compound; case; method; remark; mean H-N ICOHP for added hydrogen bonded to 1 N [eV]; mean H-N bond order (ICOBI) for added H bonded to 1 N
β-Si₃N₄(0001) terminated with 6.0 OH and 6.0 NH per nm², at an adsorbed HF coverage of 2.7 per nm²; 1.50 nm² cell; r2SCAN+rVV10; "a rebuilt layer, which a real surface needn't reach; from a provisional projection; the starting surface has a lower form"; -8.82; 0.87